[LDA] hexagonal CaPd3Au2 [No. 191], lanthanum on the calcium site, 1 in 6: density of states within about 0.4 eV of the Fermi level = 0.559 states/eV per atom